Computed values

Crystal	System	Method	Remark	Upper edge of the ALD window within the scanned range of 50 to 400 °C [°C]
two-step Ir-on-Ir(100) thermal ALD (first Ir(MeCp)(1,3-cyclohexadiene), then NH3)	doses: 10 Pa for 2 s then 100 Pa for 10 s, with 5 s purges, chd: 1,3-cyclohexadiene	a mean-field microkinetic model on rev-vdW-DF2 (worse than guessing on published processes)	this model missed its lab check; depends on steps whose barriers are unknown; the precursor already loosens a ligand as it lands; the model has no sink for the precursor's carbon, so any that stays limits growth; no sign that the precursor is stable; rests on which adsorbates are assumed to crowd each other; the precursor may go on decomposing, so the real window may end far lower; near this end, the cycles swing, perhaps falsely, and their mean is taken	400
thermal ALD of Pt on Pt(111) from Pt(CH2CHCH2)2, then O2	doses: 10 Pa for 2 s then 100 Pa for 10 s, with 5 s purges	a mean-field microkinetic model on r2SCAN+rVV10//rev-vdW-DF2 (worse than guessing on published processes)	this model missed its lab check; the precursor already loosens a ligand as it lands; the model has no sink for the precursor's carbon, so any that stays limits growth; no sign that the precursor is stable; near this end, growth that counts as self-limited may still rise with the dose	400